Simulation summary

| compound | symmetry | case | functional | result |
|---|---|---|---|---|
| OsSc₃O | Cmcm | - | r2SCAN meta-GGA | volume per atom 16.0 A^3/atom |
| Fe₅TcHf₆ | Immm | - | r2SCAN meta-GGA | formation energy from the elements -0.20 eV atom⁻¹ |
| rhombohedral BiFeO3 | R3c | - | a switching path (energies and Berry phases in r2SCAN) | ideal switching field 11.9 MV/cm |
| RhZr₅ | Cmcm | (011) face | r2SCAN meta-GGA | surface formation energy 1.87 J/m2 |